Calculated properties

Ir-Co-Al compound IrCo$_{4}$Al$_{5}$ (Cmmm, #65), (010) surface, d$_{slab}$ = 10.1 Å by PET-OMat-S (machine-learned potential) -> surface energy 2.11 J/m²
Co2Pd2Ni3 (Imm2), (100) surface, 5.1 Å film by SevenNet-0 (machine-learned potential) -> surface energy 1.97 J/m²
Mg-Au-Zn compound MgAuZn$_{2}$ (I-4m2, #119), (100) surface, d$_{slab}$ = 12.2 Å by AM05 -> surface energy 1.33 J/m²
RuPdGa2 (Fm-3m), (110) surface, 4.3 Å film by DFT-LDA (remark: doubtful: it includes the strain energy of another functional's geometry) -> surface energy 1.68 J/m²
beta-UCdO$_{4}$(010) surface, d$_{slab}$ = 3.5 Å by CHGNet 0.3.0+D3(BJ) (machine-learned potential) -> surface energy 0.47 J/m²
Sc-Hf-Rh-Zn compound ScHf$_{2}$Rh$_{4}$Zn (R-3m, #166), (10-10) surface, d$_{slab}$ = 6.4 Å by HSE (remark: doubtful: it includes the strain energy of another functional's geometry) -> surface energy 2.04 J/m²
gold gallium tin antimonide Au$_{4}$GaSnSb$_{2}$ (I4/mmm, #139), (100) surface, d$_{slab}$ = 11.2 Å by r²SCAN -> surface energy 0.42 J/m²
Ta-Nb-Mo compound TaNb$_{2}$Mo$_{3}$ (Amm2, #38), (010) surface, d$_{slab}$ = 9.6 Å by r²SCAN -> surface energy 3.25 J/m²
KTe (P63/mmc), (11-20) surface, 11.1 Å film by r²SCAN -> surface energy 0.26 J/m²
V4AgS8 (I-4m2), (001) surface, 4.8 Å film by HSE (remark: doubtful: it includes the strain energy of another functional's geometry) -> surface energy -0.18 J/m²
calcium zirconium phosphide CaZrP (P4/nmm, #129), (100) surface, d$_{slab}$ = 14.4 Å by GGA-PBEsol -> surface energy 1.32 J/m²
Ti-Mn-Pd compound Ti$_{3}$MnPd$_{4}$ (P4/mmm, #123), (110) surface, d$_{slab}$ = 4.4 Å by GGA-PBEsol (remark: doubtful) -> surface energy 1.91 J/m²
Mo-Rh compound MoRh (P4/mmm, #123), (110) surface, d$_{slab}$ = 11.5 Å by DFT-LDA (remark: doubtful: it includes the strain energy of another functional's geometry) -> surface energy 3.31 J/m²
TiVGe (I4/mmm), (001) surface, 13.8 Å film by GGA-PBEsol -> surface energy 1.86 J/m²
barium palladium phosphide BaPdP (P6$_{3}$/mmc, #194), (11-20) surface, d$_{slab}$ = 10.4 Å by HSE (remark: doubtful: it includes the strain energy of another functional's geometry) -> surface energy 0.86 J/m²
tungsten chromium boride W$_{3}$CrB$_{4}$ (Imm2, #44), (100) surface, d$_{slab}$ = 7.7 Å by SG4 (remark: doubtful: it includes the strain energy of another functional's geometry) -> surface energy 4.19 J/m²
Nb-Ir compound NbIr$_{2}$ (I4$_{1}$/amd, #141), (001) surface, d$_{slab}$ = 6.0 Å by PET-OMat-S (machine-learned potential) -> surface energy 2.82 J/m²
Ti-Ir-Pd-Cu compound TiIrPdCu (F-43m, #216), (110) surface, d$_{slab}$ = 8.5 Å by SevenNet-l3i5 (machine-learned potential) (remark: doubtful: the cells may differ in a second way, such as a distortion that only some of them made, so their differences needn't come from the stated change) -> surface energy 1.27 J/m²
Co-Pd compound CoPd (P-3m1, #164), (10-10) surface, d$_{slab}$ = 6.8 Å by HSE (remark: doubtful: it includes the strain energy of another functional's geometry) -> surface energy 1.61 J/m²
manganese iron boride MnFeB$_{2}$ (Amm2, #38), (010) surface, d$_{slab}$ = 7.2 Å by r²SCAN+rVV10 -> surface energy 3.63 J/m²
CuZn2Al (Pmmn), (100) surface, 8.6 Å film by DFT-LDA (remark: doubtful: it includes the strain energy of another functional's geometry) -> surface energy 1.40 J/m²
FeRh4Si2 (R-3m), (10-11) surface, 3.5 Å film by rMS-RPBEl (remark: doubtful: it includes the strain energy of another functional's geometry) -> surface energy 2.10 J/m²
Ga1 S2 Sb1 Te1(010) surface (Cc, #9), d$_{slab}$ = 9.3 Å by HISS (remark: doubtful: it includes the strain energy of another functional's geometry) -> surface energy 0.05 J/m²
Nb-Mn compound Nb$_{8}$Mn (I4/mmm, #139), (100) surface, d$_{slab}$ = 4.8 Å by PET-OMat-S (machine-learned potential) -> surface energy 2.19 J/m²
Ag-Cu compound Ag$_{2}$Cu$_{7}$ (Immm, #71), (110) surface, d$_{slab}$ = 6.3 Å by MACE-MPA-0 (machine-learned potential) -> surface energy 1.04 J/m²
Co-Pt-Cu compound CoPt$_{2}$Cu (I4/mmm, #139), (100) surface, d$_{slab}$ = 7.6 Å by PET-OMat-S (machine-learned potential) -> surface energy 1.94 J/m²
lithium oxide LiO (Pnma, #62), (110) surface, d$_{slab}$ = 7.9 Å by r²SCAN -> surface energy 0.96 J/m²
iridium tin telluride IrSnTe$_{4}$ (C2/m, #12), (010) surface, d$_{slab}$ = 4.1 Å by GGA-PBEsol -> surface energy 0.51 J/m²
Sc-Cu-Ga compound Sc$_{2}$CuGa$_{2}$ (P4/mbm, #127), (100) surface, d$_{slab}$ = 9.7 Å by HSE (remark: doubtful: it includes the strain energy of another functional's geometry) -> surface energy 1.62 J/m²
rubidium silver oxide RbAgO$_{2}$ (Cmcm, #63), (100) surface, d$_{slab}$ = 9.3 Å by MACE-MPA-0+D3(BJ) (machine-learned potential) -> surface energy 0.35 J/m²
anatase HfO$_{2}$(110) surface (I4$_{1}$/amd, #141), d$_{slab}$ = 5.6 Å by PET-MAD-S 1.6 (machine-learned potential) -> surface energy 1.74 J/m²
Mg4Pt2Ga3 (C2/m), (100) surface, 13.6 Å film by MACE-MPA-0 (machine-learned potential) -> surface energy 0.78 J/m²